{"compound": "the aqueous equilibrium [CoCl2(H2O)4]⁺ ⇌ [CoCl2(OH)(H2O)3] + H⁺", "method": "ωB97M-V/C-PCM//B3LYP-D4 with no outer waters and a literature proton hydration energy", "remark": "the same calculation in ωB97M-V/SMD missed its lab check; a closed shell was kept, though an open one is lower", "pK_a at 25 °C": -2.8}
{"compound": "the aqueous equilibrium [Ru(HSO4)(H2O)5]²⁺ ⇌ [Ru(SO4)(H2O)5]⁺ + H⁺", "system": "ligand, in any protonation state: sulfate", "method": "PBE0-D3(BJ)/SMD//B3LYP-D4 with no outer waters and a literature proton hydration energy", "remark": "the same calculation in ωB97M-V/SMD missed its lab check; the method's mean absolute error on like measurements is 4.1 log units", "pK_a at 25 °C": -9.9}
{"compound": "aqueous hydrolysis step [Ge(C2H3O2)(OH)4]⁻ + H2O → [Ge(C2H3O2)(OH)5]²⁻ + H⁺", "system": "ligand, in any protonation state: acetate", "method": "ωB97M-V/SMD//B3LYP-D4 with 12 explicit outer waters plus a DLPNO-CCSD(T) correction found without them", "remark": "the same calculation in ωB97M-V/SMD missed its lab check; the method's mean absolute error on like measurements is 1.9 log units", "pK_a at 25 °C": 13.4}
{"compound": "acid dissociation [WO2(C2O4)(OH)(H2O)]⁻ ⇌ [WO2(C2O4)(OH)2]²⁻ + H⁺ in aqueous solution", "system": "ligand, in any protonation state: oxalate", "method": "DLPNO-CCSD(T)/CBS//B3LYP-D4 plus ωB97M-V/SMD solvation with no outer waters and a literature proton hydration energy", "remark": "the same calculation in ωB97M-V/SMD missed its lab check; the method's mean absolute error on like measurements is 4.4 log units", "pK_a at 25 °C": 6.3}
{"compound": "ionization of [HfCl(OH)3(H2O)2] in water to its conjugate base [HfCl(OH)4(H2O)]⁻ and H⁺", "method": "ωB97M-V/C-PCM//B3LYP-D4 with no outer waters and a literature proton hydration energy", "remark": "the same calculation in ωB97M-V/SMD missed its lab check", "pK_a at 25 °C": 4.7}
{"compound": "the aqueous equilibrium C2H2O4 ⇌ C2HO4⁻ + H⁺", "system": "ligand, in any protonation state: oxalate", "method": "PBE0-D3(BJ)/SMD//B3LYP-D4 with no outer waters and a literature proton hydration energy", "remark": "the same calculation in ωB97M-V/SMD missed its lab check; the method's mean absolute error on like measurements is 3.8 log units", "pK_a at 25 °C": 0.2}
{"compound": "[Au(OH)(H2O)3]²⁺(aq) ⇌ [Au(OH)2(H2O)2]⁺(aq) + H⁺(aq)", "method": "ωB97M-V/SMD//B3LYP-D4 with 12 explicit outer waters", "remark": "this method missed its lab check; the method's mean absolute error on like measurements is 1.6 log units", "pK_a at 25 °C": -2.1, "standard free energy of reaction (ΔG°_r, 25 °C) [kJ/mol]": -12.2}
{"compound": "aqueous hydrolysis step [VO2F2]⁻ + H2O → [VO2F2(OH)]²⁻ + H⁺", "method": "DLPNO-CCSD(T)/CBS//B3LYP-D4 plus ωB97M-V/SMD solvation with no outer waters and a literature proton hydration energy", "remark": "the same calculation in ωB97M-V/SMD missed its lab check; the method's mean absolute error on like measurements is 4.4 log units; a large T1 diagnostic", "pK_a at 25 °C": 17.6}